Crystal & System & Method & Remark & Transition-state energy relative to that on the clean surface, both referenced to the gas phase [eV] \\
\hline
the reaction Mo(CH2CHCH2)Cp(CO)2* → MoCp(CO)2* + CH2CHCH2* on Mo(110) precovered with 1.7 CH2CHCH2 per nm² & 1.75 nm² cell & rev-vdW-DF2 & this method missed its lab check on clean surfaces' barriers; the clean surface's value is doubtful & 0.48 \\